adsorbate cyclo[C(CH2CH3)(SiCl3)CHCHCHCH] on a NiSi(111) slab with Ni and Si both in the terminating layer / r2SCAN+rVV10//rev-vdW-DF2 (remark: the same calculation in rev-vdW-DF2 missed its lab check) / E_ad (negative = bound): -2.09 eV / E_form using CH4, SiH4, HCl and H2 gases as references: 3.38 eV
α-alumina in R-3c, Be_{Al}, lowest-energy configuration for each charge state / DD-r2SCAN (remark: not checked against measurements) / donor level (0/+1) above E_v: 1.87 eV / pressure coefficient of the (+1/0) transition level relative to the valence band maximum: -8 meV/GPa / linear pressure coefficient of E_CBM − ε(+1/0): 58 meV/GPa
180° (100) wall between ferroelectric domains of Pca21 orthorhombic ZrO2, with the tetragonal pattern reversed and the polar layers in register / LDA on r2SCAN+rVV10 geometries (remark: not checked against measurements) / domain wall energy: 228.6 mJ/m² / domain-wall propagation barrier for one step of the whole wall, O crossing the cation plane: 31.7 mJ/m²
manganese–cesium neutral-atom pair in isolation, most stable electronic state found / scalar-relativistic r2SCAN / energy of the next electron configuration found above the lowest at 1.2 Å separation: 0.34 eV / energy of the next electron configuration found above the lowest at 1.3 Å separation: 0.10 eV / energy of the next electron configuration found above the lowest at 1.4 Å separation: 0.01 eV / energy of the next electron configuration found above the lowest at 1.5 Å separation: 0.18 eV / energy of the next electron configuration found above the lowest at 1.6 Å separation: 0.30 eV / energy of the next electron configuration found above the lowest at 1.8 Å separation: 0.01 eV
perovskite (SrTiO3)_8 containing 4 Sr-site La and 4 Ti-site Al, unstressed Cc phase, one quasi-random configuration, a ≤ b ≤ c in the pseudocubic frame / DFT-PBEsol (remark: not checked against measurements; omits the quantum motion that keeps real SrTiO3 non-polar; includes local shifts around the defects) / avg. Ti polar shift ∥ a: 0.009 angstrom / mean Ti polar displacement ⟨u_b⟩: 0.015 angstrom / average polar shift of Ti in the c direction: 0.015 angstrom / polarization P from ionic displacements and formal charges: 1.4 μC/cm2
dissociative attachment of an electron to an isolated Zn(SH) molecule yielding SH⁻ and atomic Zn / ωB97M-V//ωB97X-D3(BJ) (remark: not checked against measurements) / thermochemical onset at 0 K: -1.06 eV
gaseous AsEt, name: ethylarsenic / B2GP-PLYP-D3(BJ)//ωB97X-D3(BJ) (remark: not checked against measurements) / vertical ionization potential: 8.50 eV / vertical electron affinity (VEA): 0.67 eV / adiabatic electron affinity (AEA): 0.74 eV / anion vertical detachment energy: 0.72 eV
gas-phase TS connecting the reactants Si(CH3)3(OCH3) and Si(NH2)4 with the products Si(CH3)3(NH2) and Si(NH2)3(OCH3), singlet path; second reactant: a molecular model of an amino group; surface modeled: silicon nitride / ωB97X-D3(BJ) / Si···O separation in the bond undergoing cleavage: 1.86 angstrom / Mayer bond index of the breaking Si···O bond: 0.64 / Si···N separation in the bond undergoing cleavage: 1.84 angstrom / Mayer bond index of the breaking Si···N bond: 0.79 / r_Si–N (forming bond): 1.98 angstrom / forming-bond Si-N Mayer BO: 0.69
1,3-CHD/Ir(211), chd: 1,3-cyclohexadiene / optB88-vdW//rev-vdW-DF2 (remark: the same calculation in rev-vdW-DF2 missed its lab check) / E_ad (negative = bound): -3.31 eV / reaction energy of formation from gaseous CH4 and gaseous H2: 3.19 eV
the aqueous cleavage of the Si-O bond of SiF3-OSiH3 (a cluster model of SiO2) by OH⁻ with N(CH3)4⁺, 3 further explicit waters, etchant at 1 mol/L, its parts already together, associative path / LC-ωPBE-D3(BJ)/SMD//B3LYP-D4 (remark: this method missed its lab check) / free energy of activation ΔG_act (25 °C, max. rise from reactants or any prior minimum): 68.0 kJ/mol / log10 of the Eyring rate constant per bond (s⁻¹) at 25 °C and 1 M preassociated etchant: 0.9
Si(100)-(2×1), with one NH2 and one H on each dimer, and every NH2 on the same side of the row, band of the wag of NH2 bonded to Si (mixed with the Si-N stretch of NH2 bonded to Si; 3 modes per cell) at the reacting site before the step N-H* + SiMe3(NMe2) → N-SiMe3* + HNMe2, 1.2 nm² cell / rev-vdW-DF2 (remark: not checked against measurements; less sure, as it couples to atoms that were held) / infrared band strength per cell for out-of-plane polarisation: 150 km/mol
Cd2Lu in P6/mmm / DFT-PBEsol (remark: the lattice has imaginary phonons at 295 K in one or more functionals) / cell parameter a: 4.844 angstrom / unit cell dimension c: 3.293 angstrom
one added water molecule (whole or as two hydroxyls) in amorphous In-Zn oxide (In:Zn = 1:3), at a site beside a void where it rests at charge 0 as two hydroxyls, with O bonded to Zn at 2.05 Å, Zn at 2.10 Å, In at 2.15 Å, and O bonded to Zn at 2.04 Å, Zn at 2.08 Å, Zn at 2.10 Å, Fermi level at the conduction band minimum, against water vapour / DD-PBE0 (remark: a learned potential made the glass; not checked against measurements, and a related check on crystals missed; without dispersion; one site in one model) / E_f (q = 0): -0.62 eV
an O vacancy holding one H in amorphous Ga-Zn oxide (Ga:Zn = 1:1), charge 0, with H bonded to Zn at 1.68 Å, Zn at 1.72 Å, and 2.60 Å from the nearest O / DFT (r2SCAN) (remark: a learned potential made the glass) / net Bader charge of H: -0.44 e
amorphous-phase InGaZnO4, Zn atom (bonded to 5 O at 1.96 to 2.30 Å), non-defective cell, melt-quench realization 3 / LAK on r2SCAN geometries (remark: such values missed their lab check; a learned potential made the glass) / ⁶⁷Zn quadrupole coupling constant (C_Q): 26.9 MHz
bare TiN(100) compared with a-Si3N4 terminated by 4.3 NH2 and 4.3 NH groups per nm², initial uptake of bis(ethylcyclopentadienyl)ruthenium after the inhibitor 1,3-dimethylimidazol-2-ylidene (100 Pa; a layer with a one-molecule gap in each cell wherever it stays), precursor pressure of 10 Pa / transition-state theory on r2SCAN+rVV10 (no better than guessing on published processes) (remark: this method missed its lab check on sticking probabilities; first steps on ideal surfaces, not a film's selectivity; one patch of a glass that a learned potential made; the limits are for a further step that takes 1 s or no time; the slab has a lower form; this approach missed its lab check on selectivity; uptake on Si3N4 is rough; uptake on TiN(100) is rough) / lower bound on log10 of the TiN(100):Si3N4 uptake-rate ratio at 150 °C: 16.6 / upper limit of the common logarithm of the ratio of the uptake rate on the (100) surface of TiN to that on Si3N4 at 150 °C: 21.8
the reaction BF2* → BF* + F* on Mo(321) precovered with 23.4 B per nm², 1.11 nm² cell / harmonic transition-state theory on r2SCAN+rVV10//rev-vdW-DF2 (remark: the same calculation in rev-vdW-DF2 missed its lab check on clean surfaces' barriers; the surface itself rearranges; the layer rearranges into a lower form than its reference; the layer has a lower arrangement that the search missed; the barrier may be too high, as the path starts above the reactants' lowest state) / log10 k_b (s⁻¹ per site, unit coverages) at 300 °C: 5.3
dissociation of gaseous IrCl2Br⁺ into IrClBr and Cl⁺ / ωB97M-V//ωB97X-D3(BJ) (remark: not checked against measurements; a ground state's spin is unsure) / D(0 K): 5.80 eV
bixbyite indium oxide in Ia-3, Mg_{In}–V_{In} center, charge 0, spin 1, on the In site with 6 O at a mean 2.18 Å and the In site with 6 O at a mean 2.19 Å, about C1 symmetry, nucleus: In with 5 O at 2.09 to 2.16 Å, 2.97 Å from the atom with the most spin / hybrid DFT (HSE06) (remark: the isotropic part lacks core polarization) / isotropic hyperfine coupling constant a_iso for ¹¹⁵In: -9.04 MHz / b(¹¹⁵In) (A∥ = a + 2b): 0.72 MHz
TiN(100) (clean surface), surface Ti atom (bonded to 5 N, and to Cl of the adsorbate; 0.1 Å below the adsorbate-free surface's top heavy atom) beside intact adsorbed SiMe3Cl, surface concentration Γ = 0.86 nm⁻² / r2SCAN+rVV10 (remark: at best metastable, as a reacted form is lower) / shortest Ti-N bond distance: 2.04 angstrom / longest Ti–N bond length: 2.13 angstrom / titanium–chlorine bond distance to the adsorbate: 2.80 angstrom
chlorinated (110) surface of rutile TiO2 bearing 2.6 Cl/nm² at terminal sites and 2.6 Cl/nm² at bridging sites, etch step *TiCl2 + *O + HF(g) + H2O(g) → *TiCl2-F + *O-H + H2O(g) (HF splitting its H-F bond over TiCl2 and O, with H2O as the proton's relay), site with four Ti–O bonds (1.83, 1.84, 1.96, 2.01 Å) and two Ti–Cl bonds (2.47, 2.50 Å) on one Ti in the starting structure, 1.15 nm² per cell / HSE06-D3(BJ)//r2SCAN+rVV10 (remark: not checked against measurements; includes the strain of a crowded layer; sensitive to the slab's thickness) / pre-reaction coadsorption energy of both molecules, negative when bound: -2.13 eV
the gas-phase dissociative ionization e⁻ + TiCl2(NH2)2 → TiCl2(NH2)⁺ + NH2 + 2 e⁻ / PBE0-D3(BJ)//ωB97X-D3(BJ) (remark: not checked against measurements) / thermochemical onset at 0 K: 11.42 eV
the reaction CH2CHC(O)CHCHCHCH* → CH2CHC(O)CHCHCHC* + H* on Ni(111) / harmonic transition-state theory on r2SCAN+rVV10//rev-vdW-DF2 (remark: the same calculation in rev-vdW-DF2 missed its lab check on barriers; close to its periodic image, so may depend on the cell's size) / log10(k_1/s⁻¹), forward step, T = 200 °C: 8.6 / log10(k_1/s⁻¹), forward step, T = 300 °C: 9.4 / log10(k_1/s⁻¹), forward step, T = 400 °C: 10.0 / log10 k_b (s⁻¹ per site, unit coverages) at 300 °C: 8.5
ligand substitution reaction [Ga(NH3)2(H2O)4]³⁺ + NH3 → [Ga(NH3)3(H2O)3]³⁺ + H2O in water / PBE0-D3(BJ)/SMD//B3LYP-D4 with 12 explicit outer waters (remark: the same calculation in ωB97M-V/SMD missed its lab check; the method's mean absolute error on like measurements is 2.2 log units) / log K for binding at 25 °C: 3.7